First-principles data

rigid-ion Morse (force field) gives Ba2TiSnO6 in P4/mmm, No. 123 (-3% biaxial strain in the (001) plane) a strain-induced change in total energy of 21.92 meV per atom and a mean in-plane stress (negative in compression) of -9.217 GPa. r2SCAN+rVV10 gives α-stannous oxide (+1.5% biaxial strain in the (001) plane) (remark: doubtful: it includes the strain energy of another functional's geometry) a strain-induced change in total energy of 13.20 meV per atom. Tersoff (force field) gives ordered Ge0.75Si0.25 in R3m, No. 160 (-1% biaxial strain in the (10-10) plane) a strain-induced change in total energy of 2.476 meV per atom and a mean in-plane stress (negative in compression) of -1.857 GPa. Stillinger-Weber (force field) predicts that ordered Cd0.2Hg0.2Zn0.6S in R3m, No. 160 (+1.6% biaxial strain in the (0001) plane, other dimensions held) has a strain-induced change in total energy of 6.794 meV per atom and a mean in-plane stress (negative in compression) of 3.046 GPa. GFN1-xTB (tight binding) gives ordered PbS0.25Se0.5Te0.25 in C2/m, No. 12 (+2% uniaxial strain along [010]) a strain-induced change in total energy of 2.120 meV per atom and a σ (uniaxial, tension positive) of 1.298 GPa. MACE-MPA-0 (machine-learned potential) predicts that ordered Sn0.3Ge0.3Si0.4 in Imm2, No. 44 (+0.75% biaxial strain in the (001) plane) has a strain-induced change in total energy of 0.626 meV per atom and a mean in-plane stress (negative in compression) of 0.524 GPa. rigid-ion Morse (force field) gives ordered Mg0.25Zn0.75O in Cm, No. 8 (+2% uniaxial strain along [001]) a strain-induced change in total energy of 1.410 meV per atom and a σ (uniaxial, tension positive) of 1.955 GPa. PET-OMAD-S (machine-learned potential) gives ordered Hg0.875Zn0.125Se0.375Te0.625 in R3m, No. 160 (+2.25% biaxial strain in the (0001) plane, other dimensions held) a strain-induced change in total energy of 9.563 meV per atom and a mean in-plane stress (negative in compression) of 2.046 GPa. PET-MAD-S 1.6 (machine-learned potential) predicts that monoclinic cobalt monogermanide in C2/m, No. 12 (+0.8% biaxial strain in the (001) plane) has a strain-induced change in total energy of 1.567 meV per atom and a mean in-plane stress (negative in compression) of 2.356 GPa. PET-OMat-S (machine-learned potential) gives CuCoPtNi in Pmmm (+1.5% biaxial strain in the (100) plane) a strain-induced change in total energy of 3.387 meV per atom and a mean in-plane stress (negative in compression) of 2.824 GPa. GGA-PBEsol gives SnZr2CGe2 in I-4m2, No. 119 (-3% biaxial strain in the (001) plane) (remark: doubtful) a strain-induced change in total energy of 8.109 meV per atom. CHGNet 0.3.0 (machine-learned potential) predicts that rhombohedral lanthanum orthoferrite (-4.5% biaxial strain in the (0001) plane) has a strain-induced change in total energy of 42.26 meV per atom and a mean in-plane stress (negative in compression) of -12.18 GPa. MACE-MPA-0 (machine-learned potential) predicts that MoCo2 in Fd-3m, No. 227 (-0.75% uniaxial strain along [001]) has a strain-induced change in total energy of 0.481 meV per atom and a σ (uniaxial, tension positive) of -1.705 GPa. PET-OMat-S+D3(BJ) (machine-learned potential) predicts that GaAlO3 in Cm, No. 8 (-0.75% biaxial strain in the (100) plane) has a strain-induced change in total energy of 0.997 meV per atom and a mean in-plane stress (negative in compression) of -2.130 GPa. GGA-PBE predicts that Mg3SnSi2N6 in P31m, No. 157 (-1% biaxial strain in the (11-20) plane) has a strain-induced change in total energy of 2.215 meV per atom and a mean in-plane stress (negative in compression) of -2.867 GPa. LDA predicts that ordered In0.5Ga0.5Sb in P3m1, No. 156 (-3.6% uniaxial strain along [11-20]) has a strain-induced change in total energy of 9.257 meV per atom and a σ (uniaxial, tension positive) of -2.778 GPa. PBE+D3(BJ)+U predicts that a sheet of CuSnO2 (-1% uniaxial strain along a shortest lattice vector) has a strain-induced change in total energy of 0.654 meV per atom and a σ2D (uniaxial, tensile positive) of -0.546 N/m. GGA-PBEsol predicts that PbCd2F6 in I4/mmm, No. 139 (+3% biaxial strain in the (001) plane, other dimensions held) has a strain-induced change in total energy of 16.05 meV per atom and a mean in-plane stress (negative in compression) of 5.458 GPa. rVV10 predicts that HfPtSe4 in P2/m, No. 10 (+0.5% biaxial strain in the (100) plane) has a strain-induced change in total energy of 0.400 meV per atom and a mean in-plane stress (negative in compression) of 0.536 GPa. r2SCAN+D3(BJ)-ATM predicts that antifluorite dirubidium selenide (+2.4% biaxial strain in the (110) plane) has a strain-induced change in total energy of 3.774 meV per atom and a mean in-plane stress (negative in compression) of 0.583 GPa. PET-OMat-S (machine-learned potential) predicts that TiCo2Al2 in I4/mmm, No. 139 (+1% biaxial strain in the (001) plane) has a strain-induced change in total energy of 0.747 meV per atom and a mean in-plane stress (negative in compression) of 0.904 GPa. PET-OMat-S (machine-learned potential) gives carborundum in P63mc, No. 186 (-1% biaxial strain in the (0001) plane) a strain-induced change in total energy of 3.868 meV per atom and a mean in-plane stress (negative in compression) of -6.035 GPa. HSE06 gives ordered Al0.75Ga0.25As in P-43m, No. 215 (+3% biaxial strain in the (111) plane) (remark: doubtful: it includes the strain energy of another functional's geometry) a strain-induced change in total energy of 35.71 meV per atom. Tersoff (force field) predicts that zinc-blende SiGe in F-43m (+2% uniaxial strain along [111], other dimensions held) has a strain-induced change in total energy of 4.630 meV per atom and a σ (uniaxial, tension positive) of 3.437 GPa. MACE-MPA-0 (machine-learned potential) gives PdNiGe2 in Pmn21, No. 31 (+1% uniaxial strain along [001], other dimensions held) a strain-induced change in total energy of 0.726 meV per atom and a σ (uniaxial, tension positive) of 1.522 GPa. GFN1-xTB (tight binding) gives In2Ga3N5 in R3m (+1.5% shear strain between [1-100] and [11-20]) a strain-induced change in total energy of 0.437 meV per atom and a shearing stress of 0.653 GPa. GGA-PBEsol gives ordered W0.5Mo0.5Si2 in P2, No. 3 (+3% uniaxial strain along [100]) a strain-induced change in total energy of 13.55 meV per atom and a σ (uniaxial, tension positive) of 10.63 GPa. r²SCAN predicts that CdSiN2 in R3m (+0.5% biaxial strain in the (0001) plane) has a strain-induced change in total energy of 0.499 meV per atom and a mean in-plane stress (negative in compression) of 1.419 GPa. PBE+D3 gives wurtzite GaP in P63mc (+1.5% biaxial strain in the (0001) plane, other dimensions held) a strain-induced change in total energy of 5.866 meV per atom and a mean in-plane stress (negative in compression) of 2.896 GPa. SevenNet-l3i5 (machine-learned potential) predicts that Mg3PAs in Pmm2 (-1.5% biaxial strain in the (010) plane) has a strain-induced change in total energy of 3.748 meV per atom and a mean in-plane stress (negative in compression) of -1.748 GPa. vdW-DF-cx predicts that CaC2-type barium dioxide (+2% biaxial strain in the (110) plane) has a strain-induced change in total energy of 6.227 meV per atom and a mean in-plane stress (negative in compression) of 2.844 GPa. SevenNet-l3i5 (machine-learned potential) predicts that LaLuF6 in P2/m, No. 10 (+2.4% uniaxial strain along [010], other dimensions held) has a strain-induced change in total energy of 3.561 meV per atom and a σ (uniaxial, tension positive) of 2.893 GPa.